Simulation summary

Calculations on Mo1 Rh6 Ta1 (P4/mmm, #123) with r2SCAN meta-GGA yield an unscreened intraband plasma energy of 5.35 eV, a lowest plasmon energy of 9.81 eV, an absorptance averaged over the solar spectrum in the opaque limit of 32 %, a VLT (10 nm film) of 7 %, a width of the photon-energy range with hyperbolic dispersion of 0.00 eV and a ⟨ε2^inter⟩ (800–2500 nm) of 53.
Calculations on Cu1 Pd4 Sb1 (Cmmm, #65) with r2SCAN meta-GGA yield a worst-axis resistivity scaling figure of merit ρ0 × λ of 11.7 ×10⁻¹⁶ Ω m².
With r2SCAN meta-GGA, we obtain for Cu1 Y2 Zn2 (Immm, #71) an electric field gradient (EFG) Vzz at yttrium nuclei of 2.24 ×10²¹ V/m², an electric field gradient asymmetry η at the yttrium nucleus of 0.27, an electric field gradient (EFG) Vzz at copper nuclei of -1.41 ×10²¹ V/m², an electric field gradient asymmetry η at the copper nucleus of 0.49, a Cu quadrupolar coupling constant CQ (absolute value) of 7.50 MHz and a max. NQR freq. (Cu) of 3.90 MHz.
Calculations on MgTeO4 (P21/c) with HSE06 hybrid DFT yield a calculated minimum vertical gap between the valence and conduction bands of 3.30 eV, a calculated electronic band gap Eg with SOC included of 3.31 eV and a calculated lowest direct bandgap including spin-orbit interaction of 3.31 eV.
With HSE06 hybrid DFT, we obtain for Au2InAlTe4 (I-4) a calculated minimum vertical gap between the valence and conduction bands of 0.63 eV, a calculated electronic band gap Eg with SOC included of 0.42 eV and a calculated lowest direct bandgap including spin-orbit interaction of 0.42 eV.
With r2SCAN+rVV10, we obtain for Ag1 Ba1 Te2 (P4/nmm, #129) a volume per atom of 31.1 Å^3/atom.
With r2SCAN meta-GGA, we obtain for Fe1 La3 (P-1, #2) a CIE 1976 lightness of 80, an a* of -1, a CIELAB yellow-blue coordinate b* of 0.00 and a C*ab of 1.
Calculations on Zn(NH3)2(NH2)Br (P21/c) with r2SCAN+rVV10 yield an electron occupation of the 3d subshell per zinc atom of 10, an occupied Zn 3d band centre relative to the VBM of -4.11 eV, an electron occupation of the 2p subshell per nitrogen atom of 4.5, an occupied N 2p band centre relative to the VBM of -4.53 eV, an electron occupation of the 1s subshell per hydrogen atom of 0.4 and an occupied H 1s band centre relative to the VBM of -6.29 eV.
Calculations on C6H6Br2O3 (C2/c, #15) with HSE06 hybrid DFT yield a calculated minimum vertical gap between the valence and conduction bands of 4.59 eV and a calculated electronic band gap Eg with SOC included of 4.08 eV.
Calculations on Gd1 Nb1 O6 Ra2 (Fm-3m, #225) with r2SCAN shifted to the HSE06 gap yield a n(0) of 2.08, a high-frequency dielectric constant of 4.34, an index of refraction at 589 nm of 2.13, an Abbe number (νd) of 31, an optical absorption edge at 1 μm⁻¹ (direct transitions only) of 4.44 eV and a calculated absorption onset energy minus bandgap of 0.03 eV.
Calculations on F7 K2 Ta1 (Pnma, #62) with HSE06 hybrid DFT yield a calculated minimum vertical gap between the valence and conduction bands of 7.99 eV, a calculated electronic band gap Eg with SOC included of 7.91 eV and a calculated lowest direct bandgap including spin-orbit interaction of 7.91 eV.
With r2SCAN meta-GGA, we obtain for Ag2 F8 Rh1 (C2/m, #12) an E_form of -1.47 eV atom⁻¹.
With r2SCAN+rVV10, we obtain for Cl6 Sc1 Sr1 Tl1 (P-31c, #163) an electron effective mass m* of 3.50 mₑ.
With r2SCAN meta-GGA, we obtain for Ir1 Ni1 P2 Sr1 (I-4m2, #119) an interband part of Im ε(ω) at a photon energy of 3 eV of 8.3 and an interband part of Im ε(ω) at a photon energy of 5 eV of 5.9.
With r2SCAN meta-GGA, we obtain for B3 Ba4 Ca1 N6 (Im-3m, #229) a volume per atom of 17.6 Å^3/atom.
Calculations on Ge1 O2 S1 Sr1 (Cmcm, #63) with r2SCAN meta-GGA yield a nearest-neighbour bond length d(Ge–O) of 1.87 angstrom, a nearest-neighbour bond length d(Ge–S) of 2.21 angstrom and a nearest-neighbour bond length d(Sr–O) of 2.67 angstrom.
Calculations on HfNb5 (Cmmm) with r2SCAN meta-GGA yield an average Bader volume of Hf of 16.7 Å³ and an average Bader volume of Nb of 19.0 Å³.
With r2SCAN meta-GGA, we obtain for La1 O1 Tl1 (P4/nmm, #129) an electronic density of states at the Fermi level N(EF) of 0.43 per eV per atom.
With r2SCAN+U shifted to the HSE06 gap, we obtain for Mn(AsF6)2 (I-42d) a n(0) of 1.41, a high-frequency dielectric constant of 1.98, an index of refraction at 589 nm of 1.41, a long-wavelength refractive-index anisotropy of 0.007, a Δn(589 nm) of 0.007 and an Abbe number (νd) of 82.
With r2SCAN meta-GGA, we obtain for Bi1 La1 Pd2 Sb1 (P4/nmm, #129) a Sb-5p N(EF) per eV per Sb atom of 0.48.
Calculations on Ca1 Ga1 Sb1 (Pnma, #62) with r2SCAN+rVV10 yield an n-type DOS effective mass of 1.9 mₑ, a CB effective density of states at 300 K of 6.6e+19 per cm³, an energy separation between the two lowest conduction bands of 0.00 eV, an effective mass of a hole (m*h) of 0.26 mₑ, a m*_DOS,h of 0.88 mₑ and a NV (300 K) of 2.1e+19 per cm³.
With r2SCAN meta-GGA, we obtain for Mg1 Pd8 Te2 (C2/m, #12) a nearest-neighbour bond length d(Pd–Te) of 2.60 angstrom and a nearest-neighbour bond length d(Mg–Pd) of 2.73 angstrom.
Calculations on Mo2 Sb1 Se2 (P21/m, #11) with r2SCAN meta-GGA yield an electron occupation of the 4d subshell per molybdenum atom of 5.3, a centre of gravity of the occupied Mo 4d states with respect to the Fermi energy of -2.90 eV, an electron occupation of the 5s subshell per antimony atom of 1.6, a centre of gravity of the occupied Sb 5s states with respect to the Fermi energy of -9.63 eV, an electron occupation of the 5p subshell per antimony atom of 3.4 and a centre of gravity of the occupied Sb 5p states with respect to the Fermi energy of -3.19 eV.
Calculations on Er3 P4 Pd7 (C2/m, #12) with r2SCAN meta-GGA yield a C11 of 222 GPa, a C12 of 111 GPa, a C13 of 105 GPa, a C22 of 206 GPa, a C23 of 125 GPa and a C33 of 223 GPa.